{"compound": "SiOₓ glass (x = 1.5, simulated as Si44O66)", "system": "reaction Si-Si + HF → Si-F + H-Si of one molecule with one Si-Si bond, single site chosen for a low-energy TS: bond length 2.33 Å, Si under attack bound to 2 O and 2 Si, departing Si bound to 2 O and 2 Si with angles of 101°, 111° and 122° to that bond", "method": "rev-vdW-DF2 on r2SCAN+rVV10 geometries", "remark": "not checked against measurements; the glass is a bond-switching model", "energy of the pre-reaction complex relative to the gas-phase molecule and the bare glass [eV]": -0.37}
{"compound": "F_O defect in melt-quenched amorphous InGaZnO4 (quench rate: 3 K/ps)", "system": "O site coordinated by one Ga (1.85 Å), one Zn (1.96 Å) and two In (2.16, 2.38 Å) in the pristine host, Fermi level at CBM, relative to ½F2 and ½O2", "method": "HISS", "remark": "a learned potential made the glass; not checked against measurements; one site in one model", "energy of formation for charge state +1 [eV]": 0.33}